DFT results

formula; space group; method; absorption cross section per particle volume (C_abs/V) for a small sphere immersed in water, 400 to 700 nm [μm²/μm³]; absorption cross section per particle volume (C_abs/V) for a small sphere immersed in water, 700 to 1350 nm [μm²/μm³]
Mg3Ni2Al; Fd-3m; r2SCAN; 15; 4.8
Ca4ScIn5; P4/mmm; r2SCAN; 21; 6.6
TmFe2Ge2; I4/mmm; r2SCAN; 18; 5.6
Ca2AuGa3Al4; P-4m2; r2SCAN; 9.5; 5.7
Zr4PSe5; C2/m; r2SCAN; 19; 4.8
ScTi2Co2; I4/mmm; r2SCAN; 11; 4.5
La3TeO7; Cmcm; r2SCAN; 1.4; 2.1
Zr3Mn2Fe; P4/mmm; r2SCAN; 17; 7.1
Pd7Bi2Te2; C2/m; r2SCAN; 17; 5.7
YMg3Au4; P4/mmm; r2SCAN; 26; 2.4
HfPd14Zn; P4/mmm; r2SCAN; 16; 3.9
YPd6Ge; P4/mmm; r2SCAN; 12; 3.7
ScMg3Rh3; Cmmm; r2SCAN; 20; 7.5
Ba3Ta2S7; Cmmm; r2SCAN+rVV10; 7.5; 16
La3Ru2Al3; C2/m; r2SCAN; 16; 5.4
Li2PdPb2; Fddd; r2SCAN; 26; 5.7
KPtGe2; Cmcm; r2SCAN; 23; 7.4
Sc8As3P3S; R-3m; r2SCAN; 14; 7.4
Y2Cu2P3; C2/m; r2SCAN; 12; 3.6
Sr2CaAu; Cmcm; r2SCAN; 65; 7.4
Ba2In2Sn; C2/m; r2SCAN; 17; 5.9
YPd2Ge2; P4/nmm; r2SCAN; 25; 5.8
YAu; Cmcm; r2SCAN; 32; 5.1
Ti5H6; Immm; r2SCAN; 15; 6.0